1. GaAs, V_As, charge +1, no free-carrier scattering, 1e20 defects/cm³: PBEsol (partly with r2SCAN force constants) + T-matrix and Boltzmann transport (remark: the same calculation in r2SCAN missed its lab check on dopants that give free carriers; the defect's scattering is probably a little low; a lower structure may have been missed; this charge state may not be the stable one) lattice thermal conductivity suppression (1 − κL/κL,0) at 300 K 63 %, 300 K thermal resistivity rise due to defects 47 m K/kW
2. 3C-SiC, Ni-on-Si substitution (Ni_Si), charge +2, no free-carrier scattering, 1e20 defects/cm³: r2SCAN + T-matrix and Boltzmann transport (remark: this method missed its lab check on dopants that give free carriers; the defect's scattering is probably a little low; may not be converged in the phonon mesh) lattice thermal conductivity suppression (1 − κL/κL,0) at 300 K 50 %, 300 K thermal resistivity rise due to defects 2.0 m K/kW
3. β-Si₃N₄ in P6₃/m, As at an interstitial site (Asᵢ), charge +2, 1 unpaired electron, no free-carrier scattering, 1e20 defects/cm³, averaged over directions: PBEsol (partly with r2SCAN force constants) + T-matrix and Boltzmann transport (remark: the same calculation in r2SCAN missed its lab check on dopants that give free carriers; the defect's scattering is probably a little low; leaves out scattering by the defect's spin or reorientation; this method makes the pure crystal's conductivity far too high; a defect's relative effect may be much too large; rough, as an atom is too loosely held to be harmonic) lattice thermal conductivity suppression (1 − κL/κL,0) at 300 K 40 %
4. diamond (C), Zn at an interstitial site (Znᵢ), charge +2, no free-carrier scattering, 1e20 defects/cm³: HSE06 (partly with r2SCAN force constants) + T-matrix and Boltzmann transport (remark: the same calculation in r2SCAN missed its lab check on dopants that give free carriers; may not be converged in the phonon mesh; from a small supercell, whose images affect the defect strongly) lattice thermal conductivity suppression (1 − κL/κL,0) at 300 K 86 %, 300 K thermal resistivity rise due to defects 2.3 m K/kW
5. zinc blende GeSi, Nb-on-Si substitution (Nb_Si), ordered model, charge -1, 2 unpaired electrons, no free-carrier scattering, 1e20 defects/cm³: HSE06 (partly with r2SCAN force constants) + T-matrix and Boltzmann transport (remark: the same calculation in r2SCAN missed its lab check on dopants that give free carriers; leaves out scattering by the defect's spin or reorientation; from a small supercell, whose images affect the defect strongly; the real, disordered material conducts heat much less well) lattice thermal conductivity suppression (1 − κL/κL,0) at 300 K 68 %, 300 K thermal resistivity rise due to defects 16 m K/kW
6. Ge, Au at an interstitial site (Auᵢ), charge +1, no free-carrier scattering, 1e20 defects/cm³: PBEsol (partly with r2SCAN force constants) + T-matrix and Boltzmann transport (remark: the same calculation in r2SCAN missed its lab check on dopants that give free carriers; the host's gap nearly or wholly closes in this functional; rough, as an atom is too loosely held to be harmonic; sensitive to a small gap between the defect's levels) lattice thermal conductivity suppression (1 − κL/κL,0) at 300 K 57 %, 300 K thermal resistivity rise due to defects 26 m K/kW
7. alpha-Al₂O₃, Pt-on-Al substitution (Pt_Al), charge +1, no free-carrier scattering, 1e20 defects/cm³, averaged over directions: HSE06 (partly with r2SCAN force constants) + T-matrix and Boltzmann transport (remark: the same calculation in r2SCAN missed its lab check on dopants that give free carriers; the defect's scattering is probably a little low) lattice thermal conductivity suppression (1 − κL/κL,0) at 300 K 34 %, 300 K thermal resistivity rise due to defects 14 m K/kW
8. Si, substitutional Cr (Cr_Si), neutral, 2 unpaired electrons, 1e20 defects/cm³: HSE06 (partly with r2SCAN force constants) + T-matrix and Boltzmann transport (remark: the same calculation in r2SCAN missed its lab check; leaves out scattering by the defect's spin or reorientation; from a small supercell, whose images affect the defect strongly) lattice thermal conductivity suppression (1 − κL/κL,0) at 300 K 52 %, 300 K thermal resistivity rise due to defects 6.3 m K/kW
9. α-Ga2O3 in R-3c, Si on Ga's site, charge +1, no free-carrier scattering, 1e20 defects/cm³, averaged over directions: HSE06 (partly with r2SCAN force constants) + T-matrix and Boltzmann transport (remark: the same calculation in r2SCAN missed its lab check on dopants that give free carriers; the defect's scattering is probably a little low) lattice thermal conductivity suppression (1 − κL/κL,0) at 300 K 5.8 %, 300 K thermal resistivity rise due to defects 4.2 m K/kW
10. GaInZnO₄ in R3m, Li-on-In substitution (Li_In), ordered model, charge -2, no free-carrier scattering, 1e20 defects/cm³, averaged over directions: r2SCAN + T-matrix and Boltzmann transport (remark: this method missed its lab check on dopants that give free carriers; the defect's scattering is probably a little low; the real, disordered material conducts heat much less well; probably a little high, from the phonon mesh; rough, as an atom is too loosely held to be harmonic) lattice thermal conductivity suppression (1 − κL/κL,0) at 300 K 21 %, 300 K thermal resistivity rise due to defects 11 m K/kW
11. c-BN, V_B, charge -3, no free-carrier scattering, 1e20 defects/cm³: HSE06 (partly with r2SCAN force constants) + T-matrix and Boltzmann transport (remark: the same calculation in r2SCAN missed its lab check on dopants that give free carriers; the defect's scattering is probably a little low; a lower structure may have been missed; this charge state may not be the stable one) lattice thermal conductivity suppression (1 − κL/κL,0) at 300 K 46 %, 300 K thermal resistivity rise due to defects 0.95 m K/kW
12. wurtzite AlN in P63mc, K on Al's site, charge -2, no free-carrier scattering, 1e20 defects/cm³, averaged over directions: HSE06 (partly with r2SCAN force constants) + T-matrix and Boltzmann transport (remark: the same calculation in r2SCAN missed its lab check on dopants that give free carriers; the defect's scattering is probably a little low) lattice thermal conductivity suppression (1 − κL/κL,0) at 300 K 64 %, 300 K thermal resistivity rise due to defects 5.2 m K/kW